We ran HSE06 on r2SCAN geometries on an O atom (neighbours Ga at 1.85 Å (which has 3 O), Ga at 1.90 Å (4 O), Zn at 2.07 Å (4 O); 3.34 Å from the defect) at an O vacancy holding one H (charge 0; as H on metal; the missing O was bonded to 2 In, 1 Ga and 1 Zn; nearest metals In at 1.9 Å, In at 2.5 Å, Zn at 2.6 Å, Ga at 2.9 Å and Zn at 3.4 Å) in reduced-density amorphous InGaZnO4 (ρ = 4.75 g cm⁻³) (remark: a learned potential made the glass; it may ionize in a larger cell; this form is never the stable one in HSE06) and found that its atomic s spin population ρs in the PAW sphere is 0.011 electrons and its l = 1 projected spin population in the atom's PAW augmentation sphere is 0.044 electrons.
We ran LAK on r2SCAN geometries on a Ga atom (neighbours O at 1.85, 1.85 and 1.85 Å; nearest metal Ga at 2.78 Å; 1.99 Å from the defect) with the most spin in its sphere at an O vacancy (charge +1; the missing O was bonded to 3 Ga; nearest metals Ga at 1.9 Å, Ga at 2.0 Å, Ga at 2.4 Å, Ga at 2.9 Å and In at 3.7 Å) in a-In-Ga-O (cation ratio In:Ga = 1:5) (remark: a learned potential made the glass; this form is never the stable one in HSE06) and found that its atomic s spin population ρs in the PAW sphere is 0.067 electrons, its l = 1 projected spin population in the atom's PAW augmentation sphere is 0.081 electrons and its on-site d spin population (PAW sphere) is 0.007 electrons.